crystal	symmetry	functional	remark	effective mass of electrons [m_0]
BaMg$_{2}$SeS$_{2}$	#71	GLLB-SC	-	0.44
In$_{2}$Ga$_{2}$AlP$_{5}$	#44	DFT-HSE06	doubtful	0.36
Pb$_{4}$SnSTe$_{4}$	#160	DFT-r2SCAN	-	0.16
W2S3Te	Pm	r2SCAN+rVV10	-	0.55
AgK2RbO2	I4/mmm, No. 139	PBEsol+D3	doubtful	0.91
TaNbCo2SiGe	I-4	DFT-PBEsol	-	0.25
YCuOTe	#129	mTASK	-	1.38
Ba2La4SO7	R3m	DFT-PBEsol	-	0.98
AgZn2I5	P1	rev-vdW-DF2	-	0.28
Ga$_{2}$Se$_{5}$	#87	SCAN+rVV10	-	0.23
Au$_{2}$SiS$_{3}$	#9	DFT-PBEsol	-	0.39
Ag$_{2}$ZnSiSe$_{4}$	#31	DFT-r2SCAN	-	0.14
Cd3Mg3S4Te2	P3m1	DFT-PBEsol	-	0.15
potassium hexabromohafnate	#12	DFT-r2SCAN	doubtful	1.73
HgZn$_{3}$Se$_{3}$Te	#25	HISS	-	0.12
potassium trifluorostannate(II)	#11	DFT-PBEsol	doubtful	0.81
Au2MgSiO4	C2/m	r2SCAN+D3(BJ)	-	0.33
LuTaO4	I-4m2	SCAN+rVV10	doubtful	0.50
ScInNb$_{2}$O$_{8}$	#3	DFT-PBEsol	-	1.82
SnGe$_{2}$Si$_{6}$C	#8	TASK	-	0.28
InGa$_{3}$TeSe$_{3}$	#8	r2SCAN+D3(BJ)	-	0.15
PbCdSn$_{2}$S$_{4}$	#12	DFT (LDA)	doubtful: the gap is so narrow that the bands may be inverted	0.22
Mg$_{2}$HgZnS$_{4}$	#115	BEEF-vdW	-	0.21
GaAl$_{4}$P$_{5}$	#82	TM	doubtful	0.33